Computed values

When the recoil ejection of HfF from the surface of fluorinated monoclinic HfO2(-111), with 18.3 F per nm² (kick along the outward normal to the group HfF as a whole, which has 4 Hf-O and 4 Hf-F bonds to the surface and whose Hf lies 2.02 Å below the highest atom, 1.31 nm² cell at 0 K) is calculated with r2SCAN molecular dynamics (remark: not checked against measurements; it probably comes clear as an ion, and the cost of making it neutral is counted; may be off, as the trajectory didn't conserve energy well), the outward E_kin of HfF₃ after escape (estimate for 12.42 eV recoil) is 0.21 eV. We ran LAK ΔSCF on r2SCAN geometries on an O atom (bonded to 1 Ti at 1.97 Å and 2 Zr at 2.09 to 2.10 Å; 0.4 Å from the defect's centre; 2.0 Å into the amorphous ZrO2 from the electrode's outer plane) at an O vacancy (2.0 Å into the amorphous ZrO2 from the electrode's outer plane) in a stack of a-ZrO₂ between two TiN(001) contacts (5.2 extra O/nm²) (remark: atoms' shifts narrowly missed their lab check; one small model of the interface; includes a wider rearrangement of the stack; atoms move off their sites; the defect has rebonded away from its first site; the shift's zero is unsure by a few tenths of an eV) and found that its O 1s binding energy shift with respect to the average in defect-free amorphous ZrO₂ at 3–5.5 Å from the metal is 0.48 eV. When V_As with 2 H added near the interface of Al₂O₃ on As-terminated In₀.₅Ga₀.₅As(001) (1.1 Å beneath the top (001) surface of In₀.₅Ga₀.₅As, As-terminated, in contact with Al₂O₃, interface 1) is calculated with hybrid DFT (HSE06) (remark: one site in one model; the passivant doesn't stay bonded at the defect; its depth differs with its charge), the net magnetic moment (spin only) in charge state +5 is 0.00 μB. When a Si atom (bonded to 4 Cl) of intact adsorbed SiCl4 on bare W(110) surface (adsorption density 0.88 nm⁻²) is calculated with RPBE ΔSCF on r2SCAN+rVV10 geometries (remark: not checked against measurements; at best metastable, as a reacted form is lower), the shift in Si 2p3/2 core ionisation energy (binding energy plus adsorbate-free surface work function) relative to silicon attached to 4 Cl in SiCl₄ gas is -2.24 eV. When interstitial Ar in Pd (space group Fm-3m) (another low site, Ar next to 6 Pd, host Pd displaced off the lattice sites, 1.38 Å from the nearest ideal Pd site) is calculated with DFT (r2SCAN) (remark: run without spin, though r2SCAN would give the crystal moments; rough, from a coarse k-mesh), the relaxation volume is 33.5 Å3. We ran DFT (r2SCAN) on the 12 non-hydroxyl O atoms (those within 4 Å of the defect) at interstitial H (charge -1; as a hydroxyl; nearest metals Ga at 2.3 Å, Ga at 2.5 Å, Ga at 2.6 Å, Ga at 2.7 Å and Ga at 2.9 Å) in amorphous In-Ga-O with In:Ga = 1:5 (remark: not checked against measurements; a learned potential made the glass; metals trap two of the electrons, and in HSE06 such forms are almost never as stable as charge +1; includes a lasting rearrangement of the glass; without the cell's charged background, about 0.2 eV higher per unit of positive charge) and found that its average defect-induced change in the initial-state O 1s binding energy of the same atoms is -0.23 eV. When the etch step (*N)2Si(OH)2 + H2O(g) + H2O(g) → (*N)Si(OH)3 + *NH + H2O(g) (H2O breaking the Si-N back bond, with a second H2O as the proton's relay; once the site has reacted with 1 H2O; the site also has a dative bond to *NH2) on (0001)-oriented β-Si₃N₄ covered by NH₂ and NH species at respective areal densities of 6.0 and 6.0 per nm² (1.50 nm² supercell) is calculated with HSE06-D3(BJ)//r2SCAN+rVV10, the calculated E_gap (thin slab, incl. surface states, before reaction) is 4.31 eV, the E_HOMO − E_vac of the slab before reaction is -5.00 eV and the energy of the lowest unoccupied state of the initial slab, referenced to vacuum is -0.70 eV. When the reaction Mo((CH3)3CN)2(N(CH3)2)2* → Mo(CH3C(CH2)(CH3)N)((CH3)3CN)(N(CH3)2)2* + H* on Si-terminated tetragonal MoSi2(112) precovered with 1.8 (CH3)3CN per nm² (1.65 nm² cell) is calculated with optB88-vdW//rev-vdW-DF2 (remark: the same calculation in rev-vdW-DF2 missed its lab check on clean surfaces' barriers; the surface itself rearranges; it binds differently on the clean surface), the ΔE_a,app (covered − clean), with gas-phase reference states is 1.46 eV. We ran ωB97M-V/SMD//B3LYP-D4 on In–N bond cleavage in InCl₂(H₂O)-NHIn(OH)₂(H₂O) (a cluster model of InN) by OH⁻ in aqueous solution (explicit solvation by 3 extra waters, 1 molar etchant, hydrolytic mechanism) (remark: this method missed its lab check; includes the metal's uptake of water; the metal may hold too few waters; forms with a further bridge, which can be much lower, were left out) and found that its Gibbs free energy of association of the separated reactants into the reactant complex at 25 °C is -62.3 kJ/mol, its Gibbs energy of the activated complex for indium–nitrogen bond rupture minus that of the isolated reactants at 25 °C is -4.3 kJ/mol and its Gibbs free energy change from the separated reactants to the product complex at 25 °C is -73.5 kJ/mol. We ran LAK on r2SCAN geometries on a metal with a share of the trapped electrons at an O vacancy holding one H (charge -1; with two electrons trapped on metals) in amorphous Ga-Zn oxide (Ga:Zn = 1:5) (remark: such values missed their lab check; a learned potential made the glass; some sites may ionize in a larger cell; some sites aren't minima in HSE06; most sites are probably less stable than at charge +1) and found that its mean abs(C_Q) of ⁶⁷Zn over 19 sites coordinated by 3 O is 18.9 MHz. When an O atom (bonded to 3 In and 1 Ga at 2.07 to 2.30 Å) in amorphous In-Ga-O with In:Ga = 2:1 (quenched, defect-free, sample ID 5) is calculated with LAK on r2SCAN geometries (remark: such values missed their lab check; a learned potential made the glass), the ¹⁷O C_Q is 2.49 MHz. We ran LC-ωPBE-D3(BJ)/SMD//B3LYP-D4 on the wet-etch step in which HF in water breaks the Ge-O bond of Ge(OH)₃-OSiH₃ (cluster model of the oxide formed on SiGe) (microsolvated by 4 extra waters, 1 mol/L etchant, associative route) (remark: this method missed its lab check) and found that its Gibbs free energy of association of the separated reactants into the reactant complex at 25 °C is 26.4 kJ/mol, its activation free energy from the separated reactants to the first transition state (Ge–F bond formation) at 25 °C is 44.4 kJ/mol, its Gibbs energy change from the separated reactants to the first intermediate (adduct) at 25 °C is 28.6 kJ/mol, its Gibbs energy ΔG of transition state 2 (transfer of hydrogen) relative to the infinitely separated reactants at 25 °C is 28.8 kJ/mol, its ΔG(IM2) relative to isolated reactants (adduct, T = 25 °C) is 30.2 kJ/mol and its ΔG(separated reactants → Ge-O cleavage TS3) at 25 °C is 37.3 kJ/mol. We ran rev-vdW-DF2 on the F/Mo(100) penetration TS (θ_F = 1.3 atoms/nm², between the lowest energy minima in the depth ranges 0–2.15 Å and 2.15–4.3 Å) and found that its F vib. freq. (fixed host, lower of 2 modes ⊥ to path) is 466 1/cm and its higher of the two F vibrational frequencies perpendicular to the path (host atoms fixed) is 627 1/cm. We ran r2SCAN+rVV10 on a surface O atom (bonded to Si; accepting an H bond from N, accepting an H bond from O; 0.4 Å below the adsorbate-free surface's top heavy atom) beside reacted SiMe3(NMe2) (turned into C5H16NSi (with H from the slab, with no bond to the surface)) on α-quartz SiO2(10-10) with 7.6 vicinal silanols per nm² (coverage 0.76 per nm²) (remark: other products may be lower) and found that its r(O-Si) is 1.58 Å, its length of the hydrogen bond accepted from oxygen, measured between H and the acceptor is 1.50 Å and its length of the hydrogen bond accepted from nitrogen, measured between H and the acceptor is 1.39 Å. When Al–P oxidation by H₂O₂(aq) in AlP modeled as the AlCl₂(H₂O)-PH₂ cluster (3 additional explicit water molecules, 1 M etchant, stepwise oxidation) is calculated with DLPNO-CCSD(T)/CBS//B3LYP-D4 plus ωB97M-V/SMD solvation (remark: this method missed its lab check; the change with temperature is unreliable; the metal has fewer neighbors than in many solids, so may react far more easily than its film; the metal may hold too few waters; ωB97M-V's barriers on metals are below measured ones), the log10(k_Eyring/s⁻¹) per bond at 80 °C with 1 mol/L etchant is 3.0. We ran r2SCAN+rVV10 on ZrCl₄ on the fully Ge–H terminated Ge(111) surface (intact molecule, surface coverage 0.80 nm^-2) (remark: not checked against measurements) and found that its adsorption energy E_ads (negative = exothermic) is -0.43 eV. We ran HSE06 ΔSCF on r2SCAN geometries on an O atom (neighbours Zn at 1.95 Å (which has 4 O), Zn at 1.98 Å (4 O), In at 2.13 Å (5 O), In at 2.28 Å (5 O); 2.48 Å from the defect) at an O vacancy (charge 0; the missing O was bonded to 2 In and 2 Zn; nearest metals Zn at 1.7 Å, In at 1.9 Å, In at 2.3 Å, Zn at 2.3 Å and Zn at 2.9 Å) in amorphous In-Zn-O with In:Zn = 1:5 (remark: not checked against measurements; a learned potential made the glass; it may ionize in a larger cell) and found that its O 1s binding energy relative to the average for oxygen in the defect-free film is 0.17 eV. When an O atom (bonded to 1 In and 3 Zn; 3.19 Å from the defect) at an O vacancy (charge +2; the missing O was bonded to 4 In; nearest metals In at 2.3 Å, In at 2.4 Å, In at 2.5 Å, In at 2.8 Å and Zn at 3.4 Å) in amorphous In-Zn oxide (In:Zn = 2:1) is calculated with HSE06 on r2SCAN geometries (remark: such values missed their lab check; a learned potential made the glass), the ¹⁷O C_Q is -2.95 MHz. When rhenium substituting for aluminum (Re_Al) in ordered In₀.₂₅Al₀.₇₅As (space group P-43m, No. 215) (alloy with ordered site occupancies) is calculated with DFT (r2SCAN), the Q_Bader(Re), q = +2 is 0.59 e, the Q_Bader(Re), q = +1 is 0.53 e, the Q_Bader(Re), q = 0 is 0.44 e and the Q_Bader(Re), q = -1 is 0.33 e. When an N atom (bonded to 2 C and Hf, and to Pt of the surface; one of 3 alike) of intact adsorbed HfCp(NMe2)3 on bare Pt(111) surface (adsorption density 0.94 nm⁻²) is calculated with PBEsol ΔSCF on r2SCAN+rVV10 geometries (remark: its lab check passed, but had no case like this), the BE(N 1s) relative to the Fermi edge with single-line experimental calibration is 398.92 eV. We ran LAK on r2SCAN geometries on a Zn atom (neighbours O at 1.84, 1.87 and 1.93 Å; nearest metal Zn at 3.01 Å; 2.29 Å from the defect) at an O vacancy (charge +2; the missing O was bonded to 4 Zn; nearest metals Zn at 2.0 Å, Zn at 2.1 Å, Zn at 2.1 Å, Zn at 2.3 Å and Ga at 3.3 Å) in In-Ga-Zn oxide (amorphous, 5:1:6 metal atomic ratio) (remark: such values missed their lab check; a learned potential made the glass) and found that its C_Q (e²qQ/h) of ⁶⁷Zn is 54.7 MHz and its quadrupolar asymmetry parameter η_Q is 0.54. When the reaction Si-H* + P(NMe2)3 → Si-P(NMe2)2* + HNMe2 (ligand exchange on a hydrogen-ended surface) on Si(100)-(2×1), with one H on each dimer atom (1.18 nm² cell) is calculated with rev-vdW-DF2//r2SCAN+rVV10 (remark: not checked against measurements), the adsorption energy prior to reaction (negative values indicate binding) is -0.53 eV, the reaction energy with reactants and products at infinite separation is -0.37 eV and the ΔE from infinitely separated reactants to infinitely separated products for the best of the sites tested is -0.49 eV. We ran optB88-vdW on rev-vdW-DF2 geometries on an ordered monolayer of the carboxylic acid C12H24O2 (R-COOH → RCOO* + H*, R = undecyl, H* on a surface anion) on bare GaN(10-10) (remark: not checked against measurements; a small difference, which magnifies errors) and found that its grafting energy per additional molecule between grafting densities of 2.43 and 3.04 nm⁻² (negative = favourable) is -4.8 eV and its grafting energy per additional molecule between grafting densities of 3.04 and 4.06 nm⁻² (negative = favourable) is -3.5 eV. When a single Al adatom on monolayer h-BN under 1.5% of biaxial tension is calculated with rev-vdW-DF2 (remark: the same calculation in r2SCAN+rVV10 missed its lab check on metal adatoms), the adsorption energy relative to the free atom (negative = bound) is -0.347 eV. When O-vacancy defect near the interface of an amorphous La₂O₃ film on amorphous SiO₂ (layer: amorphous SiO₂, distance from interface 2: 5.8 Å, bonded atoms: 2 Si) is calculated with hybrid DFT (HSE06) (remark: one site in one model; includes a wider rearrangement of the stack; not converged with the cell's size; an unsure charge correction; this method missed its lab check), the (+2/0) charge transition level above the a-La₂O₃ VBM is 2.92 eV, the trap level (+2/0) below E_C of a-La₂O₃ is 1.80 eV, the (+2/0) charge transition level above the a-SiO₂ VBM is 5.14 eV and the trap level (+2/0) below E_C of a-SiO₂ is 2.33 eV. We ran DFT (r2SCAN) on an interstitial N2 molecule in amorphous In-Ga-Zn oxide (In:Ga:Zn = 1:1:4) (mean over sites beside voids) (remark: a learned potential made the glass; not checked against measurements; a lower hop is often missed; one hop doesn't show how mobile it is) and found that its lowest E_m (single N₂ hop, q = 0) is 1.78 eV. We ran rev-vdW-DF2 on the band of the rock of CH3 bonded to Ru and Si (mixed with the rock of CH3 bonded to Si; the 3rd highest in wavenumber of 3 such; 3 modes per cell) at the reacting site after the step SiHMe3 → SiMe3* + H* on pristine Ru(0001) (1.0 nm² supercell) (remark: not checked against measurements; the product may have lower forms) and found that its infrared intensity per cell for polarization perpendicular to the surface is 6.2 km/mol. We ran rev-vdW-DF2 on the elementary step Ru(CH₃C(O)CHC(CH₂)O)* ⟶ Ru* + CH₃C(O)CHC(CH₂)O* on Al/Ru-terminated RuAl(110) (remark: this method missed its lab check; the saddle has no imaginary mode on a rigid slab) and found that its activation barrier relative to the adsorbed reactant is 0.70 eV. We ran LAK on r2SCAN geometries on an O atom (bonded to 2 Ga and 1 Zn; 2.73 Å from the defect) at an O vacancy holding one H (charge -1; as H on metal; the missing O was bonded to 2 Ga and 1 Zn; nearest metals Ga at 1.8 Å, Ga at 1.8 Å, Zn at 2.4 Å, Zn at 3.0 Å and Zn at 3.3 Å) in amorphous Ga-Zn oxide (Ga:Zn = 1:1) (remark: such values missed their lab check; a learned potential made the glass; metals trap two of the electrons) and found that its ¹⁷O C_Q is 4.30 MHz. When Ga-site-doped GaSb (F-43m) with 5.5×10²⁰ Mg atoms per cm³ (3.12% of that sublattice) (periodic doping, neutral charge state, lattice vectors held at pristine r2SCAN+rVV10 values, SOC off) is calculated with DFT (r2SCAN) (remark: the same calculation in HSE06 missed its lab check), the doping-induced increase in optical bandgap is 0.499 eV, the m*_opt (holes) is 0.332 m₀ and the Drude plasma frequency is 1.51 eV. When the etch step CH3Cl(g) → CH3 (on 3 Ni) + Cl (on 3 Ni) (CH3Cl breaking its C-Cl bond) on pristine Ni(111) surface (surface unit cell of 0.83 nm²) is calculated with RPBE//r2SCAN+rVV10 (remark: not checked against measurements), the energy barrier from the adsorbed state is 0.62 eV, the energy of the TS referenced to the separated reactants is 0.80 eV, the activation energy of the reverse reaction is 1.62 eV and the overall activation barrier (maximum energy increase from any state to a subsequent one) is 0.80 eV. When a C atom (in C5H7O2; bonded to 3 H and C; 1.5 Å above the adsorbate-free surface's top heavy atom) of reacted acetylacetone (enol) (split into C5H7O2 (on Ga) and H (on O)) on hydroxylated β-Ga2O3(010), with 5.8 terminal OH and 5.8 bridging OH per nm² (coverage 0.73 per nm²) is calculated with r2SCAN+rVV10 (remark: other products may be lower), the shortest C-H bond distance is 1.09 Å, the longest C–H bond is 1.10 Å and the length of the C–C bond is 1.50 Å.